Simulation summary

We ran harmonic transition-state theory on r²SCAN+rVV10//rev-vdW-DF2 on the reaction AlH3Cl* → AlH3* + Cl* on Al-terminated D023-ZrAl3(110) (remark: the same calculation in rev-vdW-DF2 missed its lab check on barriers) and found that its log10 of the forward rate constant in s⁻¹ at 200 °C is 10.8, its log10 of the forward rate constant in s⁻¹ at 300 °C is 11.1, its log10 of the forward rate constant in s⁻¹ at 400 °C is 11.4 and its log₁₀(k_−1/s⁻¹), reverse step, per site with θ = 1 for each reacting adsorbate, T = 300 °C is 7.9.
We ran HSE06 on r²SCAN geometries on an H atom (of a hydroxyl; nearest O at 1.022 and 1.52 Å; its O has Ga at 1.91 Å (which has 5 O), In at 2.22 Å (5 O), Ga at 2.30 Å (5 O)) at interstitial H (charge +1; as a hydroxyl; nearest metals Ga at 2.3 Å, In at 2.5 Å, In at 2.5 Å, Ga at 2.6 Å and Ga at 2.8 Å) in amorphous In-Ga-Zn oxide (In:Ga:Zn = 1:4:1) (remark: such values missed their lab check, which had only other elements; a learned potential made the glass) and found that its C_Q (e²qQ/h) of ²H is 0.142 MHz and its η (EFG) is 0.13.
We ran rev-vdW-DF2//r²SCAN+rVV10 on the etch step (*Ge)(*Si)(*SiH)GeH + HCl(g) → (*Ge)(*Si)GeHCl + *SiH2 (HCl breaking the Ge-Si dimer bond) on (100)-oriented Si0.5Ge0.5 with a 2×1 surface whose dimer atoms each carry one H (Ge with H at 1.54 Å, Si at 2.40 and 2.46 Å and Ge at 2.44 Å in the initial state, 2.46 Å bond ruptured, 1.22 nm² per cell) (remark: not checked against measurements; one random arrangement of the alloy) and found that its reactant adsorption energy (negative if bound) is -0.21 eV and its energy of reaction (infinitely separated reactants to product) is -0.68 eV.
When a substitutional fluorine impurity (F_O) in amorphous In-Ga-Zn-O of composition In:Ga:Zn = 1:3:2 (O site originally coordinated by two Ga at 1.84 and 1.85 Å and one Zn at 1.99 Å) is calculated with HISS (remark: a learned potential made the glass; not checked against measurements; one site in one model; one of its charges may have a lower form; the ion has left its site, so it's more like an interstitial near a neutral vacancy; it settled at another place or with other bonds), the transition level (−/+) below Ec is 0.06 eV.
We ran r²SCAN-D4//ωB97X-D3(BJ) on the gas-phase ion-pair formation e⁻ + PMe2(tBu) → PMe(tBu)⁺ + CH3⁻ + e⁻ (remark: not checked against measurements) and found that its Eth (thermochemical, 0 K) is 10.28 eV.
We ran r²SCAN molecular dynamics on the recoil ejection of AlF from the surface of fluorinated α-Al2O3(1-102), with 8.2 terminal F and 8.2 bridging F per nm² (kick along the outward normal to the group AlF as a whole, which has 3 Al-O and 2 Al-F bonds to the surface and whose Al lies 1.57 Å below the highest atom, 1.22 nm² cell at 0 K, one trajectory after a recoil of 15.79 eV) and found that its maximum displacement magnitude among slab atoms when the AlF has just cleared the surface is 0.74 Å.
When a F-on-O substitution paired with a Sr-on-Hf substitution in HfZrO4 in #7 (polar orthorhombic phase, Hf and Zr in alternate (001) planes, charge 0, spin 1/2, on the O site with 2 Hf and 1 Zr at a mean 2.11 Å, about C1 symmetry, nucleus: Zr with 7 O at 2.06 to 2.21 Å, 3.18 Å from the atom with the most spin) is calculated with DD-PBE0 on HSE06 geometries (remark: this charge is never the stable one; the defect's images may have set the spin's place; the isotropic part is numerically unsure by about 3 MHz; the isotropic part lacks core polarization), the isotropic component of the ⁹¹Zr hyperfine tensor is 5.75 MHz.
When Zn on Zr's site in monoclinic ZrO2 in P21/c (net spin 2 μB at charge +2 and 1 μB at charge +1) is calculated with HSE06 + one-dimensional multiphonon theory (remark: the same atoms are lower as another defect; one charge is never the lowest (negative U); the host also self-traps holes; from an extrapolated curve; such values missed their lab check badly, and real capture can be far faster), the hole capture cross section by direct multiphonon emission at 300 K for the defect in charge state +1 is 1.5e-17 cm², the hole capture cross section by direct multiphonon emission at 150 K for the defect in charge state +1 is 1.2e-18 cm², the hole capture cross section by direct multiphonon emission at 450 K for the defect in charge state +1 is 4.9e-17 cm², the Cp (300 K, direct multiphonon capture, defect charge q = +1 before capture) is 9.5e-11 cm³/s and the apparent activation energy Eσ for hole capture at charge +1, from the cross-section near 300 K is 0.08 eV.
We ran r²SCAN+rVV10 on the reaction OH(surface) + 1/2 Br2(g) → Br(surface) + 1/2 O2(g) + 1/2 H2(g) on hydroxylated rutile SnO2(110) bearing 4.7 terminal and 4.7 bridging OH nm⁻², in which Br has replaced 7.0 OH nm⁻² (surface area of 1.29 nm² per cell) (remark: not checked against measurements; sensitive to the slab's thickness) and found that its average ΔE of reaction over the coverage range from zero to the present coverage is 1.82 eV.
We ran RPBE//r²SCAN+rVV10 on the reaction 1/2 S2(g) → S(surface) on S-covered Ge(100) at 6.3 S atoms/nm², starting from the clean p(2×2) buckled-dimer surface (surface area of 1.28 nm² per cell) (remark: r2SCAN+rVV10 missed its lab check on metals; a rebuilt layer, which a real surface needn't reach) and found that its average ΔE of reaction over the coverage range from zero to the present coverage is -1.36 eV and its ΔEr averaged over the coverage interval starting at 3.1 nm⁻² and ending at this coverage is -1.41 eV.
We ran r²SCAN+rVV10 on the ligand transfer F* + BCl3 → Cl* + BFCl2, which hands Cl to the added Zn atom (originally bonded to 5 F) on ZnF2(110) with one added ZnF2 unit (surface area of 1.65 nm² per cell) and found that its zero-point vibrational energy correction to the barrier from the adsorbed state is -0.01 eV, its difference in zero-point vibrational energy between the transition state and the separated reactants is 0.02 eV and its ZPVE correction to the adsorption energy before reaction is 0.03 eV.
When an MFM capacitor at 0 V (ferroelectric: Pca21 Hf0.5Zr0.5O2 (111), both electrodes: Ir (111)) (6 cation planes thick, ordered alloy, fcc Ir strained to fit the film, abrupt single-domain model, polarization counted from cubic fluorite, with 1 O added for each outermost cation at its top interface, polarized toward the top interface) is calculated with r²SCAN+rVV10 (remark: not checked against measurements), the polarisation along the film normal at mid-thickness as a proportion of its bulk value is 134 %.
When Ge replacing Ga near the interface of Si3N4 on the polar GaN surfaces (Si3N4/GaN interface 1, gallium-polar (0001) orientation of the GaN, 3.2 Å into the GaN) is calculated with TASK (remark: one site in one model; the same calculation in HSE06 missed its lab check), the (+1/-1) charge transition level above the VBM of GaN is 3.05 eV.
We ran G0W0@ωB97X-D3(BJ)//ωB97X-D3(BJ) on gaseous ZnCl(NH2) (name: amidochlorozinc) (remark: not checked against measurements) and found that its ionisation energy of occupied level 2, counted from the highest, degenerate levels grouped is 11.6 eV, its ionisation energy of occupied level 3, counted from the highest, degenerate levels grouped is 12.8 eV, its ionisation energy of occupied level 4, counted from the highest, degenerate levels grouped is 13.5 eV, its ionisation energy of occupied level 5, counted from the highest, degenerate levels grouped is 16.1 eV, its ionisation energy of occupied level 6, counted from the highest, degenerate levels grouped is 18.1 eV and its ionisation energy of occupied level 7, counted from the highest, degenerate levels grouped is 18.1 eV.
When Rh in place of one Si atom in the top plane of the Si-terminated C49-TiSi2(021) surface (axes a < c < b, Rh relaxes off the site) is calculated with r²SCAN+rVV10 on rescaled rev-vdW-DF2 geometries (remark: the same calculation in rev-vdW-DF2 missed its lab check on pure metals; the real surface would probably be partly covered by its own adatoms; not fully relaxed), the substitution energy of Rh for Si relative to bulk Rh and bulk Si is 0.23 eV and the solute segregation energy (zero at the corresponding site 5.4 Å deep, negative where this site is more stable) is -0.40 eV.
We ran a mean-field microkinetic model on optB88-vdW//rev-vdW-DF2 (worse than guessing on published processes) on thermal MoSi2 ALD on the Si termination of hexagonal MoSi2(10-11) with Mo(C6H6)2 in the first half-cycle and SiH4 in the second (doses: 10 Pa for 2 s then 100 Pa for 10 s, with 5 s purges) (remark: this model missed its lab check; the model has no sink for the precursor's carbon, so any that stays limits growth; no growth of MoSi2, with solid SiC favoured; that may be false, as this functional puts deposition too far uphill; not yet steady; the lack of growth may be false, as a ligand can't leave in the model) and found that its net GPC (Mo, 300 °C) is 0.012 atoms/nm² and its net GPC (Si, 300 °C) is 0.024 atoms/nm².
We ran RPBE//rev-vdW-DF2 on Si2Cl6 on the N(CH3)2-modified Mo3Si(110) slab (silicon termination, initial N(CH3)2 surface density 3.0 per nm²) (in-plane cell area 1.35 nm²) (remark: the same calculation in rev-vdW-DF2 missed its lab check on clean surfaces) and found that its adsorption energy, with more negative values meaning stronger binding is 0.30 eV.
We ran binary-encounter-Bethe (BEB) theory on Hartree-Fock orbitals with an ωB97M-V threshold on gaseous Ru(EtCp)Me(CO) (name: carbonyl(ethylcyclopentadienyl)(methyl)ruthenium) (remark: not checked against measurements) and found that its total EI cross section (8 eV) is 0.0941 Å² and its total EI cross section (10 eV) is 0.759 Å².
When the band of the bend of OH bonded to Si (the higher in wavenumber of 2 such; one mode per cell) at the reacting site before the step In-O-H* + HfCl4 → In-O-HfCl3* + HCl (earlier: InMe3 binds at O-H and loses Me as CH4, then H2O replaces the grafted group's Me with OH, releasing CH4 (twice)) on alpha-cristobalite SiO2 (101) surface carrying 4.9 × 10¹⁴ single silanols/cm² (in-plane cell area of 1.6 nm²) is calculated with r²SCAN+rVV10 (remark: such values missed their lab check in r2SCAN+rVV10), the harm. freq. is 1045 cm^-1.
We ran PBEsol on HSE06 geometries on a Si dangling bond (backed by three Si) with added Cl (charge 0; 0.4 Å into the Si from the interface; nearest its centre are Cl at 1.0 Å, Si at 1.0 Å and Si at 2.8 Å) in a stack of nitrided Si(001)/SiO2 stack (remark: atoms' shifts narrowly missed their lab check; one small model of the interface) and found that its initial-state ΔBE(Si 2p) due to the defect (avg. of 2 atoms, 4.2 Å from defect center) is 0.00 eV, its Si 2p ΔBE due to the defect (initial state, single atom, r = 4.3 Å from the defect centre) is -0.01 eV, its Si 2p ΔBE due to the defect (initial state, single atom, r = 4.5 Å from the defect centre) is 0.09 eV, its Si 2p ΔBE due to the defect (initial state, single atom, r = 4.6 Å from the defect centre) is 0.01 eV and its O 1s ΔBE due to the defect (initial state, single atom, r = 4.7 Å from the defect centre) is -0.02 eV.
We ran PBEsol + Landauer transport on the fcc Cu(111)/N-terminated NaCl-type TaN(111) (7 atomic layers)/fcc Cu(111) stack (stack listed bottom to top, 13:9:13 surface unit cells, maximum strain 1.5%, twist between close-packed rows of successive crystals 14° then 14°, leads aligned) (remark: the same calculation in r2SCAN missed its lab check on sharp joins of pure metals; an idealized interface; a form of nearly equal energy has another resistance; a layer is distorted or partly rebuilt) and found that its AR is 15.2 fΩ m², its electron reflection coefficient R (mean) is 94.4 % and its area-normalized Landauer conductance is 0.06216 ×10¹⁵ S/m².
When one impact of a neutral 35 eV Ar atom on (2×1)-reconstructed silicon (100) surface with one fluorine atom bonded to each dimer atom (normal-incidence trajectory aimed 0.1 Å off the highest atom (F), 0.11 Å from F at height 1.5 Å above the top and 0.60 Å from top-level Si, slab at 0 K) is calculated with r²SCAN molecular dynamics (remark: not checked against measurements; a longer run might end differently; one trajectory, not a mean), the number of the slab's original bonds that stay broken between surviving atoms after relaxing is 2 and the number of new bonds in the slab between the atoms that remain, after relaxing is 2.
We ran HSE06 hybrid DFT on the H interstitial in 2H-WS2 in #194 (M_tot = 0 μ_B at q = +1, M_tot = 1 μ_B at q = 0, metastable state at q = +1) (remark: one vibration describes it poorly; from an extrapolated curve; such barriers missed their lab check, and real ones can be far lower) and found that its Eb,n (classical, CC diagram, q = +1 before capture) is 0.04 eV, its Marcus barrier for electron capture in charge state +1 is 0.01 eV and its Marcus barrier height for hole trapping at the defect with charge 0 is 0.02 eV.
When a Ti-on-Al substitution paired with an Y-on-Al substitution in wurtzite AlN (lowest-energy structure taken separately for each charge) is calculated with r2SCAN meta-GGA (remark: not checked against measurements), the donor level (0/+) above Ev is 3.19 eV, the rate of change with pressure of ET − EV for the (+1/0) level is 9 meV/GPa and the d[EC − ε(+1/0)]/dP is 33 meV/GPa.
We ran ωB97X-D3(BJ) on the transition state of the gas-phase silylation Pt(CH3)2(cod) + SiHCl3 → Pt(SiCl3)(CH3)(cod) + CH4 (singlet path, step 1 of 2; cod: 1,5-cyclooctadiene) and found that its imaginary frequency magnitude is 121 cm^-1, its bond length d_Pt–H of the additional bond between the two reacting species is 1.81 Å, its MBO of the extra Pt–H bond between the two reactants is 0.19 and its sum of Hirshfeld atomic charges Σq over the fragment from reactant 1 is 0.07 e.
We ran r²SCAN on r²SCAN+rVV10 geometries on a C atom (in C6H5CoO; bonded to O and Co, and to 2 Cu of the surface) of the adsorbed product of the step CoCp(CO)2 → Co(C5H5)(CO)* + CO* on uncovered (100) face of copper (0.99 nm⁻² coverage) (remark: the product may have lower forms) and found that its Bader effective charge of carbon in the ground state is 0.64 e, its net Bader charge of the core-ionized carbon atom, core-hole charge included is -0.06 e and its Bader electrons gained by the adsorbate upon core-hole creation (overestimates the charge transfer) is 0.97.
When a C atom (in C9H21O3Ti; bonded to 3 H and C; one of 6 alike) of reacted Ti(OiPr)4 (split into C9H21O3Ti (on Mo and O) and C3H7O (on Mo)) on 0.5 ML O(3-fold hollow)/Mo(110)-(2×1) (0.55 nm⁻² coverage) is calculated with r²SCAN ΔSCF on r²SCAN+rVV10 geometries (remark: not checked against measurements; other products may be lower), the core-level C 1s binding-energy shift (relative to C bonded to 3 H and C in gaseous Ti(OiPr)4, after adding the adsorbate-free surface's work function) is -0.41 eV, the initial-state part of the C 1s shift (relative to C bonded to 3 H and C in gaseous Ti(OiPr)4, after adding the adsorbate-free surface's work function) is 1.03 eV and the final-state (screening) part of the C 1s shift (relative to C bonded to 3 H and C in gaseous Ti(OiPr)4, after adding the adsorbate-free surface's work function) is -1.44 eV.
We ran PBE0-D3(BJ)//ωB97X-D3(BJ) on the reactant complex of the gas-phase ligand exchange WH3Cl3 + BH3 → WH4Cl2 + BH2Cl (singlet) (remark: not checked against measurements) and found that its ΔH(298 K) relative to separated reactants is -90.2 kJ/mol.
We ran LAK on r²SCAN geometries on bulk BAs (F-43m) in which Se substitutes for 3.12% of the As (N_Se = 1.1×10²¹ cm⁻³) (periodically doped with neutral impurities, r2SCAN cell parameters from before doping, excluding SOC) (remark: the same calculation in HSE06 missed its lab check) and found that its m*e,opt of the undoped host in the RBA at matched carrier density is 0.376 mₑ and its bare plasma energy for the same number of electrons in the rigid bands of the undoped host is 2.04 eV.
We ran r2SCAN meta-GGA on Cu on Ga's site next to interstitial Li in zinc-blende GaAs in F-43m (in its lowest form at each charge) and found that its relaxation volume of the defect with charge 0 is 1.1 Å^3, its lowest (most negative or least positive) strain derivative of the formation energy among defect orientations, (001) biaxial tension, q = 0 is -14 meV/%, its biaxial strain coefficient of the defect formation energy ((001) plane, tensile positive), highest value over all orientations, charge state 0 is -2 meV/%, its lowest slope of formation energy vs. tensile strain among defect orientations, uniaxial stress along [110], charge 0 is -24 meV/% and its strain derivative of the defect formation energy for uniaxial stress along [110] (tensile strain positive), charge state 0, maximum over defect orientations is 21 meV/%.
We ran HSE06 hybrid DFT on near-interface Zn_Al in an a-Al2O3/a-InGaZnO4 stack (2.0 Å from interface 2 in a-Al2O3, coordinated by 4 O) (remark: one site in one model) and found that its total spin magnetization in charge state 0 is 1 μ_B, its d_min of the Zn atom (bond to O, q = 0) is 1.860 Å, its Q(Zn) from IAO analysis, charge state 0 is 1.56 e and its maximum Hirshfeld spin moment on a single atom (O), charge state 0 is 0.76 μ_B.
When gaseous SnCl2(NHMe2) (name: dichloro(dimethylamine)tin) is calculated with G0W0@ωB97X-D3(BJ)//ωB97X-D3(BJ) (remark: not checked against measurements), the ionisation energy of occupied level 8, counted from the highest, degenerate levels grouped is 14.5 eV, the ionisation energy of occupied level 9, counted from the highest, degenerate levels grouped is 15.0 eV, the ionisation energy of occupied level 10, counted from the highest, degenerate levels grouped is 15.2 eV, the ionisation energy of occupied level 11, counted from the highest, degenerate levels grouped is 16.5 eV, the ionisation energy of occupied level 12, counted from the highest, degenerate levels grouped is 17.3 eV and the ionisation energy of occupied level 13, counted from the highest, degenerate levels grouped is 18.2 eV.